Calculated properties

A slab model of the (111) surface of Au (≈9-Å-thick layer) was studied in r²SCAN, where its WF equals 5.0 eV. Sn substituting for Nb in NbMo2 in P-3m1 (under +2.4% of biaxial strain in the (0001) plane ({111} on the underlying cubic axes), 25% Sn) was studied in LDA, where its DOS within ~0.4 eV of E$_F$ equals 0.628 states/eV per atom. A neutral phosphorus vacancy (next to 4 Ga) in orthorhombic Ga$_2$AlP$_2$Sb in Imm2, No. 44 (30-atom simulation cell, -2.25% equibiaxial strain parallel to (001), a {001} plane of the underlying tetragonal lattice) was studied in PW91, where its calculated HOMO-LUMO gap equals 0.000 eV. A phosphorus-for-nitrogen substitution (site 1 of 4) in rhombohedral Ga$_2$InN$_3$ in R3, No. 146 (1 in every 12 substituted) was studied in PBEsol, where its substitution energy E$_{sub}$ equals 0.9 eV. Within PBEsol, WMoN2 in P3m1 is found to have a lowest optical phonon frequency at Γ (imaginary shown as negative) of 92.73 1/cm. hexagonal BaSr$_2$Cl$_6$ in P$\bar{6}$, No. 174 was studied in PBEsol, where its formation energy per atom equals -2.6 eV/atom. Within PBE+D3, orthorhombic ordered MgGeCSe$_{0.5}$S$_{0.5}$ in Fmm2, No. 42 (remark: doubtful) is found to have a harmonic mean of the directional hole effective masses of 0.820 m0. The (110) face of zinc-blende SnC (H-capped slab of thickness 10.7 Å) was studied in PBEsol, where its ionization energy equals 4.5 eV.